Simulation summary

We ran hybrid DFT (HSE06) on YAgP (space group P6̄m2, #187) and found that its elastic stiffness c13 is 44.64 GPa, its elastic stiffness c33 is 139.3 GPa, its elastic stiffness c44 is 53.07 GPa, its Hill-averaged Poisson ratio is 0.332, its polycrystalline longitudinal sound velocity is 4.815 km s⁻¹ and its transverse elastic wave velocity in the polycrystal is 2.413 km s⁻¹.
We ran DSH on KInO₂ (space group P6₃/mmc, #194) (+2% biaxial strain in the (11-20) plane, other dimensions held) and found that its calculated Eg is 4.87 eV.